Crystal & Case & Theory & Remark & Total energy change on polarization reversal with the dopant configuration frozen [meV per formula unit] & P_s = ΔP/2 along the c axis [μC/cm²] \\
\hline
Y/P co-substituted Pca2₁ Hf0.5Zr0.5O2 (Y on 3.12% of cation sites, P on 3.12% of cation sites) & σ = 0, one Hf15Zr15YPO64 SQS supercell, coherent polarization reversal with polar/spacer layer exchange & r²SCAN+rVV10 & not checked against measurements & 29.3 & 47.8 \\